When an O atom (bonded to 3 In and 1 Ga at 2.08 to 2.25 Å) in In-Ga-Zn oxide (amorphous, 2:1:2 metal atomic ratio) (melt-quench model no. 3, without defects) is calculated with r2SCAN with semicore states (remark: such values missed their lab check; a learned potential made the glass), the quadrupole coupling C_Q of ¹⁷O is 1.93 MHz.
When the gas-phase reaction Hf(NEt2)4 → HfH(NEt2)3 + EtN=CHMe is calculated with ωB97M-V//PBE0-D3(BJ) (remark: not checked against measurements), the reaction enthalpy at 298 K is 162.2 kJ/mol, the Gibbs energy of reaction at 298 K and 1 bar is 104 kJ/mol, the Gibbs energy of reaction at 500 K and 1 bar is 62 kJ/mol and the Gibbs energy of reaction at 700 K and 1 bar is 19 kJ/mol.
When the surface reaction TaCl* + H* → Ta* + HCl* on the Si-terminated TaSi₂(101̄2) surface is calculated with rev-vdW-DF2, the Ta-Cl distance in the transition state (breaking bond) is 4.30 Å, the Cl-H distance in the transition state (forming bond) is 1.51 Å, the magnitude of the transition state's imaginary frequency (rigid slab) is 582 cm-1, the net Bader charge on the adsorbate in the transition state is 0.32 e and the zero-point correction to the forward barrier is -0.10 eV.
We ran LAK with a full core hole on r2SCAN geometries on an O atom (neighbours Ga at 1.96 Å (which has 4 O), Ga at 2.00 Å (4 O), Ga at 2.02 Å (5 O), In at 2.17 Å (5 O); 2.41 Å from the defect) at an O vacancy (charge +2; the missing O was bonded to 1 In, 2 Ga and 1 Zn; nearest metals In at 2.3 Å, Zn at 2.3 Å, Ga at 2.4 Å, Ga at 2.7 Å and Ga at 2.9 Å) in am-InGaZnO₄ (remark: such values missed their lab check; a learned potential made the glass; includes a lasting rearrangement of the glass) and found that its shift of the onset of the O K-edge absorption (relative to the same atom without the defect) is -0.18 eV and its shift of the centroid of the O K-edge absorption (relative to the same atom without the defect) is -0.38 eV.
We ran rev-vdW-DF2//r2SCAN+rVV10 on the reaction O-H* + HfCp(NMe2)3 → O-Hf(C5H5)(NMe2)2* + HNMe2 (HfCp(NMe2)3 = (cyclopentadienyl)tris(dimethylamido)hafnium) at a full inhibitor layer of butanoic acid (bound by nPrCOOH + OH* → C4H7O2* + H2O; 5.0 per nm²), less one molecule per cell, on amorphous HfO₂ with 6.7×10¹⁴ OH/cm² (1.19 nm² supercell) (remark: not checked against measurements; a surface atom is drawn up, over an unknown barrier; an unconfirmed saddle; one patch of a glass that a learned potential made) and found that its transition-state energy (relative to the separated reactants) is 1.12 eV, its activation barrier (from the adsorbed state) is 1.93 eV and its shift of the transition-state energy by the inhibitor (inhibited less uninhibited surface, each at its best site) is 2.52 eV.
We ran r2SCAN-D4//ωB97X-D3(BJ) on gaseous Ru(CO)2(CNMe) (name: dicarbonyl(methyl isocyanide)ruthenium) and found that its electronic energy of the triplet relative to the singlet is 0.30 eV.
We ran r2SCAN-D4/SMD//B3LYP-D4 on the Si(NH₂)₂F-NHSiH₃ + HF reaction in water (Si–N bond breaking, silicon nitride cluster model) (1 further explicit water, etchant at 1 mol/L, associative path) (remark: this method missed its lab check; the change with temperature is unreliable; probably overstates the barrier, as another protonated group would leave first; ωB97M-V's Si-N barriers are far below those from measured etch rates) and found that its log10 of the Eyring rate per bond in s⁻¹ (80 °C, 1 mol/L of etchant) is 2.2.
When ZnO in the layered hexagonal phase, with the layers constrained to be flat (ε_xx = ε_yy = +2% referred to the wurtzite phase's (0001) plane) is calculated with DFT-LDA (remark: not checked against measurements), the lattice constant a is 3.251 Å and the lattice constant c is 4.657 Å.
When the reaction AlH3(N(CH3)3)* → AlH2(N(CH3)3)* + H* on Al-terminated θ-CuAl2(001) precovered with 8.2 Cl per nm² (surface cell area 1.46 nm²) is calculated with optB88-vdW//rev-vdW-DF2 (remark: the same calculation in rev-vdW-DF2 missed its lab check on clean surfaces' barriers; the saddle has no imaginary mode on a rigid slab; the surface itself rearranges; the layer rearranges into a higher form than its reference, and a lower one may exist; it binds differently on the clean surface), the energy of the transition state less that on the clean surface, both relative to the gas is -0.72 eV.
We ran r2SCAN+rVV10//rev-vdW-DF2 on the surface reaction between N(CH₃)₂* and CH₃OH* giving HN(CH₃)₂* and CH₃O* on tungsten (110) (remark: the same calculation in rev-vdW-DF2 missed its lab check) and found that its activation barrier from the separately adsorbed reactants is 0.51 eV.
When interstitial F at the coincidence interface of C54 TiSi2(001) with Ru(0001) (area per solute atom 0.79 nm², surface unit cell ratio 1:3, rotation angle 29.9°, Ru strain 2% and 1.4%, axis convention a < b < c) is calculated with DFT (PBEsol) (remark: the same calculation in r2SCAN missed its lab check; an idealized interface, with no sites tried inside the Ru; the conductor would break within itself first), the Rice-Wang change in the work of separation per solute atom (negative if embrittling) (solute on the Ru fracture surface) is -2.66 eV.
We ran LAK on r2SCAN geometries on a Ga atom (bonded to 4 O; 2.72 Å from the defect) at an O vacancy holding one H (charge +1; as H on metal; the missing O was bonded to 2 Ga and 1 Zn; nearest metals Ga at 1.8 Å, Zn at 1.9 Å, Ga at 2.6 Å, Ga at 2.7 Å and Ga at 3.7 Å) in In-Ga-Zn oxide (amorphous, 2:1:1 metal atomic ratio) (remark: such values missed their lab check; a learned potential made the glass) and found that its quadrupole coupling C_Q of ⁷¹Ga is -16.5 MHz.
We ran DFT-LDA on ZrO₂:(In,Nb) in the polar Pca2₁ phase, on 3.12% and 3.12% of cation sites respectively (stress-free, Zr₃₀InNbO₆₄ SQS supercell, one configuration) and found that its mean static permittivity (at fixed strain) is 24.8, its static permittivity along the long axis a (at fixed strain) is 21.6, its static permittivity along b (at fixed strain) is 27.1 and its static permittivity along the polar axis c (at fixed strain) is 25.8.
We ran r2SCAN+rVV10 on the etch step (*N)2(*NH)Zr(NH2) + HCl(g) → (*N)2(*NH)ZrCl + NH3(g) (HCl replacing NH2; Zr in place of the reacting Si atom; the site also has a dative bond to *NH) on β-Si₃N₄(0001) surface with 6.0 NH₂ groups and 6.0 NH groups per nm² (1.50 nm² surface cell) (remark: the saddle covers only a later part of the step; the saddle may be that of another motion) and found that its Zr-Cl distance at the transition state (a bond that the reaction forms) is 2.53 Å, its N-H distance at the transition state (a bond that the reaction forms) is 1.02 Å, its Cl-H distance at the transition state (a bond that the reaction breaks) is 3.77 Å and its Zr-N distance at the transition state (a bond that the reaction breaks) is 3.52 Å.
We ran ωB97M-V//ωB97X-D3(BJ) on the gas-phase dissociation SnCp(OH)⁻ (rearranged) → Sn(OH) + Cp⁻ (remark: not checked against measurements) and found that its dissociation energy at 0 K is 1.37 eV.
We ran B2GP-PLYP-D3(BJ)//ωB97X-D3(BJ) on gaseous AsCl2(NHtBu) (name: (tert-butylamino)dichloroarsine) (remark: not checked against measurements; the ion is at best metastable) and found that its adiabatic ionization energy is 8.64 eV.
We ran B3LYP-D4/C-PCM with no outer waters on [Ru(C₄H₅O₄)(OH)(H₂O)₄]+ in water (octahedral, doublet, ligand bound by 1 carboxyl O, protonated at carboxyl O; ligand, in any protonation state: succinate) and found that its O-H bond length of the most positive H is 0.973 Å, its zero-point energy is 555.8 kJ/mol and its coordination number of Ru is 6.
When polar orthorhombic (Pca21) Hf₀.₂₅Zr₀.₇₅O₂ with Ge on 3.12% of the cation sites (stress-free, one Zr₂₄Hf₇GeO₆₄ SQS, monodomain, 1 = long axis, 3 = polarization direction with fluorite as the nonpolar reference) is calculated with r2SCAN+rVV10 (remark: not checked against measurements), the piezoelectric constant d33 is -2.5 pm/V, the piezoelectric constant d31 is -3.7 pm/V, the piezoelectric constant d32 is -2.7 pm/V, the piezoelectric constant d15 is -3.8 pm/V, the piezoelectric constant d24 is 9.1 pm/V and the piezoelectric constant d33,f of a clamped film (along c) is -4.37 pm/V.
When atomic Cl adsorbed on Mo/Si-terminated tetragonal MoSi2(110) is calculated with rev-vdW-DF2, the zero-point energy change on adsorption is 0.03 eV, the net Bader charge on the adsorbate is -0.56 e, the work function change on adsorption (one adsorbate per 1.25 nm²) is 0.41 eV and the highest harmonic wavenumber of the adsorbate is 274 cm-1.
When migration of the F interstitial in TiSi (Pnma, #62) (along the fastest direction [010], p(F₂) = 1 bar, assuming a dilute solution and no compound formation) is calculated with r2SCAN+rVV10 + harmonic transition-state theory on rescaled r2SCAN geometries and vibrations (remark: not checked against measurements; beyond the dilute limit, so only a formal value), the log10 of the permeability in atoms/(m s) (100 °C) is 15.0, the log10 of the permeability in atoms/(m s) (400 °C) is 16.2 and the log10 of the permeability in atoms/(m s) (800 °C) is 16.9.
We ran transition-state theory on HSE06-D3(BJ)//r2SCAN+rVV10 on the reaction O-H* + Ru(dmbd)(CO)3 → O-Ru(CO)3(dmbd·H)* (Ru(dmbd)(CO)3 = tricarbonyl(2,3-dimethylbutadiene)ruthenium) on OH-terminated a-MoO₃ (4.1 OH/nm²) as a model for molybdenum native oxide (1.46 nm² periodic slab, gas held at 10 Pa) (remark: r2SCAN+rVV10 missed its lab check on sticking probabilities; a lower path may exist; a structure isn't fully relaxed; an electron probably moves on adsorption; its electronic state is in doubt; one patch of a glass that a learned potential made; the path was followed in a higher electronic state; the product can fall back, so it assumes a further step that takes 1 s) and found that its log10 of the net rate per site in s⁻¹, ignoring competing reactions (150 °C) is -2.0, its log10 of the net rate per site in s⁻¹, ignoring competing reactions (250 °C) is -4.5, its log10 of the net rate per site in s⁻¹, ignoring competing reactions (350 °C) is -6.1 and its log10 of the net rate per site in s⁻¹, ignoring competing reactions (450 °C) is -7.3.
When substitutional Mg (Mg_C) in diamond (C) (charge state +1, 3 unpaired electrons, free-carrier scattering neglected, defect concentration 1 × 10²⁰ cm⁻³) is calculated with HSE06 (partly with r2SCAN force constants) + T-matrix and Boltzmann transport (remark: the same calculation in r2SCAN missed its lab check on dopants that give free carriers; leaves out scattering by the defect's spin or reorientation; from a small supercell, whose images affect the defect strongly), the mean phonon-defect scattering rate from the mass change alone (4 THz) is 0.045 ns⁻¹, the mean phonon-defect scattering rate from the mass change alone (6 THz) is 0.26 ns⁻¹, the mean phonon-defect scattering rate from the mass change alone (8 THz) is 0.97 ns⁻¹, the mean phonon-defect scattering rate from the mass change alone (12 THz) is 9.3 ns⁻¹, the mean phonon-defect scattering rate from the mass change alone (16 THz) is 61 ns⁻¹ and the mean phonon-defect scattering rate from the mass change alone (24 THz) is 48 ns⁻¹.
We ran r2SCAN meta-GGA on interstitial B in a stack of monoclinic HfO2(001) between Ti3AlC(001) electrodes (in the electrode's outer plane at interface 1, 7.5×10¹³ per cm²) (remark: one site in one model; only its sign was checked against measurements) and found that its shift of the electron barrier (positive if the effective work function rises) is 0.09 eV.
When the reaction Mo(NH3)(Cp)* → Mo(NH2)(Cp)* + H* on Mo/N-terminated β-Mo2N(001) is calculated with rev-vdW-DF2 (remark: this method puts whole depositions too far uphill), the reaction energy (each species adsorbed separately) is -1.39 eV.
We ran r2SCAN+rVV10 on the reaction [C6H15O3Si]* + Hf(NMe2)4 → NMe2* + [C6H15O3Si]Hf(NMe2)3* (Hf(NMe2)4 = tetrakis(dimethylamido)hafnium) at a full inhibitor layer of trimethoxy(propyl)silane (bound by Si(nPr)(OMe)3 → SiC6H15O3* + ½ H2; 1.9 per nm²) on clean Ru(0001) surface (1.57 nm² supercell) (remark: not checked against measurements) and found that its reaction energy (from the separated reactants to the adsorbed products) is 0.04 eV.
When a C interstitial defect (Cᵢ) in Nb (Im3̄m, #229) is calculated with RPBE + defect scattering theory, the residual resistivity in the dilute limit is 5.24 μΩ cm per at.%.
When a C atom (bonded to H and 2 C; one of 3 alike) of intact adsorbed pyridine on clean Si₀.₅Ge₀.₅(100)-p(2×2) with buckled dimers (adsorbed at a surface density of 0.82 × 10¹⁴ per cm²) is calculated with r2SCAN+rVV10 (remark: one random arrangement of the alloy), the bond length C-H is 1.08 Å, the shortest bond length C-C is 1.38 Å, the longest bond length C-C is 1.39 Å and the height above the adsorbate-free surface's top heavy atom is 3.2 Å.
When ZrO₂ in the antipolar Pbca structure, dual-substituted on the cation sublattice with 6.25% La and 6.25% Ta (stress-free, Zr₂₈La₂Ta₂O₆₄ SQS supercell, one configuration) is calculated with r2SCAN+rVV10 (remark: not checked against measurements), the shortest edge of the pseudocubic cell is 5.068 Å, the middle edge of the pseudocubic cell is 5.115 Å and the longest edge of the pseudocubic cell is 5.275 Å.
When the gas-phase protolysis WCl5 + CH3CH(CH3)OH → W(CH3CH(CH3)O)Cl4 + HCl is calculated with transition-state theory with Eckart tunneling on PW6B95-D3(BJ)//ωB97X-D3(BJ) (remark: the same calculation in ωB97M-V missed its lab check on rates; overstated, as the saddle lies below the reactants; strong spin-orbit coupling is left out), the log10 of the rate constant in cm³ molecule⁻¹ s⁻¹ (100 °C, high-pressure limit) is -13.5, the log10 of the rate constant in cm³ molecule⁻¹ s⁻¹ (200 °C, high-pressure limit) is -13.9, the log10 of the rate constant in cm³ molecule⁻¹ s⁻¹ (300 °C, high-pressure limit) is -14.1 and the log10 of the rate constant in cm³ molecule⁻¹ s⁻¹ (400 °C, high-pressure limit) is -14.2.
When Mg-doped monoclinic Hf₀.₅Zr₀.₅O₂ (P21/c) with Mg on 3.12% of cation sites and charge-compensating vacancies on 1.56% of O sites (Zr₁₆Hf₁₅MgO₆₃ SQS supercell, one configuration, matched to the polar phase's (111) plane at +2% biaxial strain, own lowest-energy orientation) is calculated with r2SCAN+rVV10, the mean Born effective charge of Mg is 2.28 e, the mean Born effective charge of Hf is 5.17 e, the mean Born effective charge of Zr is 5.24 e and the mean Born effective charge of O is -2.60 e.
When the N–Cu complex (N_O–Cuᵢ) in quartz (SiO₂) (P3₂21, #154) (most stable geometry for each charge state) is calculated with DD-r2SCAN (remark: the supercell may bias an open shell's anisotropy; not checked against measurements), the lowest principal value of the elastic dipole (positive if it expands the crystal) (charge +2, Fermi level at the valence band top) is -3.0 eV, the middle principal value of the elastic dipole (positive if it expands the crystal) (charge +2, Fermi level at the valence band top) is 2.8 eV and the highest principal value of the elastic dipole (positive if it expands the crystal) (charge +2, Fermi level at the valence band top) is 3.3 eV.
We ran r2SCAN-D4//ωB97X-D3(BJ) on the gas-phase reaction e + (SiH₃)₂O → SiH₃ + SiH₃O⁺ + 2e with rearrangement of the cation (remark: not checked against measurements) and found that its thermochemical threshold energy at 0 K is 11.54 eV.